At the DFT-r2SCAN level, La3Sn2Zn3 in Cmcm, #63 shows a calculated E_gap with SO coupling of 0.00 eV.
According to r2SCAN+U, FFeMoO4 in P4/nmm, #129 has a magnetic moment per atom of 0.00 μB/atom.
At the r2SCAN shifted to the HSE06 gap level, AsNaO4Sr in Pnma, #62 shows a direct absorption onset at α = 1 μm⁻¹ of 6.04 eV, a calculated offset of the absorption onset above the band gap of 0.46 eV, a direct absorption onset at α = 10 μm⁻¹ of 6.62 eV, an α_dir(589 nm) of 0.00 per μm and a η_max of an ideal 0.5 μm thick solar cell (direct transitions only) of 0.0 %.
At the DFT-r2SCAN level, LaSc(BO3)2 in R-3 shows an electron density-of-states effective mass of 19 mₑ, a conduction-band effective DOS at 300 K of 2e+21 cm^-3, a gap to the next-higher conduction band of 0.01 eV, an effective mass (holes) of 2.8 mₑ, a hole DOS effective mass of 5.8 mₑ and a N_V (300 K) of 3.5e+20 cm^-3.
At the r2SCAN with spin–orbit coupling level, CaIn2O6Pb in R3, #146 shows a spin-orbit-induced spin splitting in the valence band of 5 meV, a CB spin splitting of 0.00 meV and a coefficient α of the linear-in-k spin splitting in the conduction band of 0.09 eV Å.
According to r2SCAN+rVV10, C16H10BrFO in P-1 has a distance to the convex hull of 229 meV per atom, an atomisation energy per atom of 5.34 eV per atom and a theoretical density of 1.76 g/cm3.
At the DFT-r2SCAN level, CaHfZn in P4/nmm, #129 shows an ε_2^inter(3 eV) of 6.4 and an ε_2^inter(5 eV) of 4.9.
At the r2SCAN with spin–orbit coupling level, BeCl5Tl3 in I4/mcm, #140 shows a spin-orbit-induced spin splitting in the valence band of 0.00 meV, a linear spin-splitting coefficient for holes of 0.00 eV Å, a CB spin splitting of 0.00 meV and a coefficient α of the linear-in-k spin splitting in the conduction band of 0.00 eV Å.